r²SCAN run on Fe-Ir compound Fe5Ir in P4/mmm, (101) face, 10.7-Å-thick slab finished: mean distance to the closest neighbouring atom = 2.478 Å, slab thickness d between the centres of the outermost atoms = 9.944 Å, shortest interatomic distance d_min = 2.391 Å
r²SCAN run on NiBiSe (nickel bismuth selenide) in P213, (001) face, 12.3-Å-thick slab finished: mean distance to the closest neighbouring atom = 2.492 Å, slab thickness d between the centres of the outermost atoms = 10.98 Å, shortest interatomic distance d_min = 2.398 Å
r²SCAN run on TaNiGe (tantalum nickel germanide) in Pnma, (001) face, 3.6-Å-thick slab finished: mean distance to the closest neighbouring atom = 2.415 Å, slab thickness d between the centres of the outermost atoms = 2.411 Å, shortest interatomic distance d_min = 2.310 Å
r²SCAN run on Nb4CrN5 (niobium chromium nitride) in I4/m, (001) face, 8.6-Å-thick slab finished: mean distance to the closest neighbouring atom = 2.128 Å, slab thickness d between the centres of the outermost atoms = 6.978 Å, shortest interatomic distance d_min = 2.070 Å
GGA-PBEsol run on Pt2Pd2Ni5 in C2/m, (100) surface, 10.4 Å film finished: mean distance to the closest neighbouring atom = 2.454 Å, slab thickness d between the centres of the outermost atoms = 9.361 Å, shortest interatomic distance d_min = 2.345 Å
r²SCAN run on ordered MnAs0.5Sb0.5 in P-6m2, (11-20) face, 3.7-Å-thick slab finished: mean distance to the closest neighbouring atom = 2.542 Å, slab thickness d between the centres of the outermost atoms = 2.987 Å, shortest interatomic distance d_min = 2.487 Å
r²SCAN run on Ag-Cu compound Ag3Cu4 in R-3m, (11-20) face, 5.5-Å-thick slab finished: mean distance to the closest neighbouring atom = 2.524 Å, slab thickness d between the centres of the outermost atoms = 4.462 Å, shortest interatomic distance d_min = 2.408 Å
GGA-PBEsol run on Ni-Cu compound Ni5Cu4 in I4/mmm, (001) face, 5.2-Å-thick slab finished: mean distance to the closest neighbouring atom = 2.426 Å, slab thickness d between the centres of the outermost atoms = 3.498 Å, shortest interatomic distance d_min = 2.399 Å
r²SCAN run on CaGaI3 (calcium gallium iodide) in C2/m, (110) face, 19.4-Å-thick slab finished: mean distance to the closest neighbouring atom = 3.096 Å, slab thickness d between the centres of the outermost atoms = 18.93 Å, shortest interatomic distance d_min = 2.895 Å
HSE run on MnZnF4 in P21/c, (010) surface, 7.2 Å film (remark: not the ground state) finished: mean distance to the closest neighbouring atom = 2.010 Å, slab thickness d between the centres of the outermost atoms = 6.882 Å, shortest interatomic distance d_min = 1.936 Å
r²SCAN run on HfCuSi2 in P4/nmm, (100) surface, 9.1 Å film finished: mean distance to the closest neighbouring atom = 2.464 Å, slab thickness d between the centres of the outermost atoms = 7.540 Å, shortest interatomic distance d_min = 2.261 Å
r²SCAN run on Pt2AuTe3 (platinum gold telluride) in P-3m1, (0001) face, 15.3-Å-thick slab finished: mean distance to the closest neighbouring atom = 2.661 Å, slab thickness d between the centres of the outermost atoms = 13.30 Å, shortest interatomic distance d_min = 2.611 Å